[SCAN+rVV10] V7Sn (space group I4/mmm), Cr substituting for V (8-fold site), 1 in 28: D(E) averaged from about 0.4 eV below to about 0.4 eV above EF = 1.090 states/eV per atom